Calculated properties

rhombohedral V$_2$NbTa$_2$C$_5$ (R$\bar{3}$m, #166), neutral vanadium antisite on the tantalum site, pure-element reservoirs, 40-atom supercell by MACE-MPA-0 (machine-learned potential) => defect formation energy 0.2 eV
rhombohedral Y$_3$AlO$_6$ (R$\bar{3}$, #148), neutral lithium interstitial ($\mathrm{Li_{i}}$), pure-element reservoirs, 40-atom supercell by r²SCAN => defect formation energy 2.1 eV
rhombohedral Mg$_2$La$_3$Al$_7$ (R$\bar{3}$m, #166), neutral magnesium monovacancy ($\mathrm{V_{Mg}}$), pure-element reservoirs, 48-atom supercell by r2SCAN+SOC (remark: doubtful: it includes the strain energy of another functional's geometry) => defect formation energy 0.7 eV
tetragonal GeSi$_7$ (P$\bar{4}$m2, #115), neutral germanium antisite on the silicon site ($\mathrm{Ge_{Si}}$) (site 1 of 4), Ge-rich environment, 64 atoms per supercell by LDA (remark: doubtful: it includes the strain energy of another functional's geometry) => defect formation energy 0.0 eV